Calculations on La2PdSi3 (Pmm2) (+2% biaxial strain in the (001) plane) with PET-MAD-S 1.6 (machine-learned potential) (remark: without LO-TO splitting) yield an ω_max(Γ) of 381 cm-1.